With r²SCAN, we obtain for CdMg2O3 in P3m1 a softest optical mode frequency at q = 0 (negative if unstable) of 65.76 cm-1.

With PBEsol, we obtain for tetragonal SrSO4 in I4_1/amd, #141 a softest optical mode frequency at q = 0 (negative if unstable) of 80.88 cm-1, an average lattice thermal conductivity at 300 K of 5.779 W m⁻¹ K⁻¹, a phonon thermal conductivity perpendicular to the c-axis at 300 K of 4.315 W m⁻¹ K⁻¹, a c-axis lattice thermal conductivity at 300 K of 8.707 W m⁻¹ K⁻¹ and a mean κ_lat of the monoisotopic crystal at T = 300 K of 5.890 W m⁻¹ K⁻¹. Experimentally, SrSO4 (celestite, Pnma) has a thermal conductivity of 1.88 W/(m K) (single crystal, 273 K, crystal orientation unknown).

Calculations on hexagonal Ti2NbSi3 in P-6m2, #187 with PBEsol yield a softest optical mode frequency at q = 0 (negative if unstable) of 109.9 cm-1.

With HSE06, we obtain for hexagonal TaNi5 in P-62m, #189 (-3% [0001] uniaxial strain) a softest optical mode frequency at q = 0 (negative if unstable) of 141.8 cm-1.

With rVV10, we obtain for tetragonal OF2 in I4_1/amd, #141 (external pressure of 0.5 GPa) a softest optical mode frequency at q = 0 (negative if unstable) of 25.98 cm-1.

Calculations on rutile VO2 in P4_2/mnm, #136 with PET-OMat-S (machine-learned potential) (remark: doubtful: it relaxed to a cell whose proportions differ from the given one's by over 8%) yield a softest optical mode frequency at q = 0 (negative if unstable) of 171.2 cm-1.

With MACE-MPA-0 (machine-learned potential), we obtain for monoclinic CuAgGe2N2O2 in Pm, #6 a softest optical mode frequency at q = 0 (negative if unstable) of 61.87 cm-1.

Calculations on CaInO6I in P312 with r²SCAN yield a softest optical mode frequency at q = 0 (negative if unstable) of 96.35 cm-1, a ⟨ε∞⟩ of 3.317, a polarization-averaged long-wavelength refractive index of 1.821 and a Δn (ne − no) of -0.154.

Calculations on MgZn2As2 in P-3m1 (on the lattice of MgZn2P2) with PBEsol yield a softest optical mode frequency at q = 0 (negative if unstable) of 86.44 cm-1.

Calculations on rhombohedral Na4RaP2 in R-3m, #166 (-2% [1-100] uniaxial strain) with HSE06 yield a softest optical mode frequency at q = 0 (negative if unstable) of 54.85 cm-1.

Calculations on orthorhombic Cs3TaSe2Po2 in Fmm2, #42 with r²SCAN yield a softest optical mode frequency at q = 0 (negative if unstable) of 25.85 cm-1, a ⟨ε∞⟩ of 4.038 and a polarization-averaged long-wavelength refractive index of 2.010.

Calculations on cubic Na3AuO in Pm-3m, #221 (+1% (001) biaxial strain) with PBEsol yield a softest optical mode frequency at q = 0 (negative if unstable) of 78.16 cm-1.